DFT results

At the r²SCAN+rVV10 level, rhombohedral Hf2CrMn3 (R-3m) (uniaxial ε_[1-100] = +1.5%, ε⊥ = 0) (remark: doubtful) shows a net magnetization of 0.60 Bohr magnetons per atom.
At the DFT (PBEsol) level, triclinic AgSnF6 (P-1) (under biaxial strain of +3% in the (001) plane, other dimensions fixed) shows a wavenumber of the lowest-lying optical phonon at the Brillouin zone centre (negative if imaginary) of 51.50 1/cm.
At the HSE06 hybrid DFT level, orthorhombic ZrTaSi2 (Pmc21) shows a calculated band gap of 0.00 eV.
At the mBEEF level, tetragonal KNaAl2Si2 (P4mm) shows a volume per atom of 23.3 Å³/atom.
At the HSE06 hybrid DFT level, Ti2NiSi (P4/mmm) shows a volume per atom of 13.6 Å³/atom.
At the HSE06 hybrid DFT level, rhombohedral NbWCuAl3 (R3m) shows a calculated band gap of 0.00 eV.
According to HSE06 hybrid DFT, CaTl2Br4 (C2/m) has a unit-cell edge length a of 14.62 angstrom, a cell parameter along the b axis of 4.308 angstrom, a c-axis length of 9.249 angstrom, a ρ_calc of 4.985 g cm⁻³, a ⟨dNN⟩ of 3.007 angstrom and a conventional-cell β of 118.5 degrees.
At the DFT-LDA level, GeSi3C3Sn (Pm) shows a density of states within about 0.2 eV of the Fermi energy of 0.086 states/eV per atom.
At the AK13 level, monoclinic Be2Cd2Se3S (Cm) shows a direction-averaged optical dielectric constant of 5.323 and a long-wavelength refractive index n∞ averaged over polarisation directions of 2.307.
At the r2SCAN meta-GGA level, YScB4 (P6/mmm) shows a density of states within about 0.2 eV of the Fermi energy of 0.287 states/eV per atom, a ħω_p (directional average) of 5.296 eV, an unscreened plasma energy in the basal plane of 5.450 eV, an intraband plasma energy for polarisation parallel to the c axis of 4.973 eV, a direction-averaged ρλ of 11.40 10⁻¹⁶ Ω m² and an in-plane ρλ product of 10.58 10⁻¹⁶ Ω m².
At the r²SCAN+SOC level, orthorhombic WMo3Te8 (Imm2) shows a calculated minimum direct energy gap of 0.869 eV.
At the HSE06 hybrid DFT level, orthorhombic Sr2MgSb2 (Cmc21) shows a longest Sb bond length in the first coordination shell of 3.465 angstrom.
At the DFT (PBEsol) level, rhombohedral CdScAsSe (R3m) shows a wavenumber of the lowest-lying optical phonon at the Brillouin zone centre (negative if imaginary) of 33.23 1/cm, a direction-averaged optical dielectric constant of 8.162, a long-wavelength refractive index n∞ averaged over polarisation directions of 2.857 and a birefringence (ne − no) of 0.172.
According to MS-B86bl, orthorhombic Li3Zr3PdPt2Ga3 (Imm2) (remark: doubtful) has a hole effective mass mh* harmonically averaged over directions of 0.796 m_0.
At the r2SCAN meta-GGA level, rhombohedral BaAsO3 (R3m) (remark: doubtful) shows a hole effective mass mh* harmonically averaged over directions of 2.362 m_0.
At the G0W0+BSE level, trigonal Mg5CdTe6 (P31m) shows an index of refraction at 589 nm (excitons included) of 2.724.
At the DFT (PBEsol) level, AlB2N2P (I-4m2) (remark: doubtful) shows an ε(0) of 11.4.
At the DFT (PBEsol) level, orthorhombic Ni2CuIn (Pmmm) shows a volume per atom of 12.8 Å³/atom.
At the DFT-LDA level, HfVSi (P4/nmm) (remark: doubtful: it includes the strain energy of another functional's geometry) shows an E_form of -0.77 eV per atom.
At the HSE06 hybrid DFT level, monoclinic LuScGe2O7 (C2) shows a calculated band gap of 5.94 eV.
In the lab, unstrained Sn (β-Sn, I41/amd) shows a highest zone-centre phonon of 132.5 cm⁻¹ (Γ5 mode, neutron scattering). According to DFT (PBEsol), hexagonal diamond Sn (P63/mmc) (-0.5% equibiaxial strain in (0001)) (remark: without LO-TO splitting) has a top zone-centre optical mode of 192 1/cm.
In experiments on TiN (Fm-3m), the Young's modulus is 450 GPa (298 K), the Poisson's ratio is 0.25, the longitudinal speed of sound is 9.4 km/s (Brillouin scattering) and the transverse speed of sound is 5.72 km/s (Brillouin scattering). In experiments on TiN (cubic, Fm-3m), the shear modulus is 192 GPa. At the PET-OMAD-S (machine-learned potential) level, cubic TiN (F-43m) shows a shear modulus (VRH average) of 71.55 GPa, a VRH Young's modulus of 192.2 GPa, a ΔE relative to the B1 phase of 383.4 meV/atom, a Poisson's ratio (Hill) of 0.343, a longitudinal wave speed cL in a polycrystal of 8.276 km s⁻¹ and an isotropic aggregate VS of 4.048 km s⁻¹.
At the TM level, hexagonal BaNi3Ag2 (P6/mmm) shows a density of states within about 0.2 eV of the Fermi energy of 0.921 states/eV per atom.
At the rigid-ion Morse (force field) level, orthorhombic Sr3CaO4 (Cmmm) shows a wavenumber of the lowest-lying optical phonon at the Brillouin zone centre (negative if imaginary) of 100.6 1/cm.